Calculated properties

| formula | space group | functional | magnetic moment [μ_B/atom] |
|---|---|---|---|
| tantalum niobium boride Ta2Nb3B6 | Cmmm | GGA-PBE | 0.0 |